{"compound": "Ba2PtCuN", "space_group": "P4/mmm", "method": "r2SCAN", "density of electronic states g(E) within roughly 0.2 eV on either side of the Fermi level [states/eV per atom]": 0.366}
{"compound": "tetragonal LuOsSi₃", "space_group": "I4mm, no. 107", "method": "revTPSS", "density of electronic states g(E) within roughly 0.2 eV on either side of the Fermi level [states/eV per atom]": 0.369}
{"compound": "tetragonal Mg₂Sc₂Zr", "space_group": "I4/mmm, no. 139", "method": "r2SCAN+SOC", "density of electronic states g(E) within roughly 0.2 eV on either side of the Fermi level [states/eV per atom]": 0.781}
{"compound": "cubic TiMo₃", "space_group": "Fm-3m, no. 225", "method": "PBEsol", "density of electronic states g(E) within roughly 0.2 eV on either side of the Fermi level [states/eV per atom]": 0.778, "mean Fermi velocity ⟨v_F⟩ [10⁵ m/s]": 5.731, "directionally averaged bare plasma frequency [eV]": 7.529, "⟨ρλ⟩ (orientational average) [10⁻¹⁶ Ω m²]": 6.540}